First-principles data

| compound | space group | functional | result |
|---|---|---|---|
| BN | R3m | a calculation of effective masses (r2SCAN on HSE06's structure, without spin-orbit coupling) | energy separation to the next band at the valence band maximum 0.00 eV |
| TlBaSnTaO6 | F-43m | a calculation of effective masses (r2SCAN on HSE06's structure, without spin-orbit coupling) | energy separation to the next band at the valence band maximum 1.58 eV |
| Li$_{2}$GaAlO$_{4}$ | #166 | a calculation of effective masses (r2SCAN on HSE06's structure, without spin-orbit coupling) | energy separation to the next band at the valence band maximum 0.47 eV |
| TiO$_{2}$ | #60 | DFT-r2SCAN | energy separation to the next band at the valence band maximum 0.01 eV; minimum energy spacing between the highest and second-highest valence bands near the band edge 0.00 eV; abs(E$_{v}$↑ − E$_{v}$↓) 0.00 eV |